r2SCAN meta-GGA gives HfAl2Mn2ON4 [R3m, No. 160] a volume per atom of 11.6 A^3/atom.
r2SCAN meta-GGA gives Pd4Zn7MgO12 [P-4m2, No. 115] an enthalpy of formation of -1.36 eV per atom.
r2SCAN+D4 gives the (10-3) facet of ZrTe2S [P21/m, No. 11] a work function φ of 4.56 eV.
r2SCAN, from the optical spectrum gives RbK3Si8 [P6/mmm] an intraband plasma frequency of 4.37 eV.
r2SCAN meta-GGA predicts that Nb9Bi2O7 [I4mm, No. 107] has an energy relative to the most stable decomposition products of 76 meV per atom and an electronic DOS g(EF) of 0.39 per eV per atom.
r2SCAN meta-GGA gives the (22-1) facet of Ga8Ge2O15 [C2/m, No. 12] (remark: perhaps lowered by a distortion) a surface energy γ of 0.62 J/m2.
r2SCAN meta-GGA gives SrSe2 [P63/mmc, No. 194] an electron effective mass in the lightest direction of 0.71 m_0, an electron effective mass in the heaviest direction of 0.77 m_0, a CB to CB+1 separation ΔE at the CBM k-point of 1.57 eV, a closest approach in energy of the next band to the lowest conduction band in the vicinity of the CBM of 1.12 eV, a splitting between the spin-up and spin-down conduction band minima of 0.00 eV and a hole effective mass in the lightest direction of 0.87 m_0.
r2SCAN meta-GGA predicts that Sn4Cu4MgLu3 [P-43m, No. 215] has a density of 8.41 g/cc, an energy relative to the most stable decomposition products of 23 meV per atom, a cohesive energy of 4.10 eV per atom and an electronic DOS g(EF) of 0.29 per eV per atom.
r2SCAN meta-GGA predicts that the (01-12) surface of BaSr3In6Ga2Ge15 [R3] (remark: perhaps lowered by a distortion) has a surface energy γ of 0.69 J/m2.
HSEsol predicts that Cd3MgSi4P8 [P-4, No. 81] has a calculated E_gap of 1.90 eV.
r2SCAN, quasi-harmonic to first order gives LaCuO2 [P63/mmc] a direction-averaged linear expansion coefficient αL(300 K) computed with the r2SCAN functional of 3.5 10⁻⁶/K, a mean αL (r²SCAN, 300–1000 K) of 4.4 10⁻⁶/K, a r2SCAN Grüneisen parameter γ at 300 K of 0.57 and an isochoric temperature derivative of pressure at 300 K from r2SCAN of 1.09 MPa/K.
r2SCAN meta-GGA predicts that Ruddlesden–Popper Sr3Ti2O7 [I4/mmm] has a B0 of 154 GPa.
r2SCAN+rVV10 gives the (010) facet of GaHg2MgCuTe5 [C2221, No. 20] a surface energy γ of 0.27 J/m2.
r2SCAN meta-GGA predicts that NaMg5CdInO8 [P-1] has an enthalpy of formation of -2.42 eV per atom.
r2SCAN meta-GGA predicts that Ti4PdB6 [P-6m2] has a total magnetic moment per atom of 0.00 μB per atom.
GGA-PBEsol gives Mg3Zr4N7 [I4/mmm] (wavelength: 1064, thickness: 10) a CIELAB red–green component of -2, a CIE b* of -9, a C* value in CIELAB colour space of 9, a solar absorptivity of a planar surface of 65 %, a luminous transmittance in daylight (10 nm film) of 72 % and an energy width of the hyperbolic regime of 0.44 eV.
r2SCAN meta-GGA predicts that VSbO4 [I41/a] has a total magnetic moment per atom of 0.00 μB per atom.
HSE06 hybrid DFT gives CdZnSe2 [I-42d] (carriers: both) a hole Fermi surface complexity factor (HSE06) of 1.5, an assured HSE06 complexity factor for holes of 1.5, a min[E_VB1(k) − E_VB2(k)] for the top two valence bands near the VBM (HSE06) of 0.02 eV and an average effective mass of the heavier carrier (HSE06) of 0.67 m_0.
r2SCAN meta-GGA predicts that Ga4Zn9Te11 [Cm, No. 8] (gap: HSE06, wavelength: 589, thickness: 500) has a calculated EP at the smallest direct gap of 1.05 eV.
r2SCAN meta-GGA predicts that Pd3CuZn5 [P-31m] has a second-largest principal plasma energy ħω_p as a fraction of the largest of 1, a solar absorptivity of a planar surface of 19 %, a luminous transmittance in daylight (10 nm film) of 60 %, a localised surface plasmon Q factor (−ε1/ε2) for 633 nm light of 4.95, a reflectance at 633 nm of 90 % and a reflectivity difference ΔR between polarisations at λ = 633 nm of 1 points.
phonons at Γ and the response to a field (r2SCAN) predicts that GaInAu2Te4 [Pccm, No. 49] has a static dielectric constant used in AMSET of 10.5 and an effective PO phonon energy ħω_PO of 19 meV.
r2SCAN meta-GGA gives the (031) surface of HgTa3O7F3 [Amm2] (remark: perhaps lowered by a distortion) a surface energy γ of 0.79 J/m2.
r2SCAN meta-GGA predicts that the (101) surface of LiZnTiVN4 [Pc] has a surface energy γ of 1.73 J/m2.
r2SCAN meta-GGA gives Os4Ni2Sc3 [I41/amd, No. 141] a B0 of 211 GPa.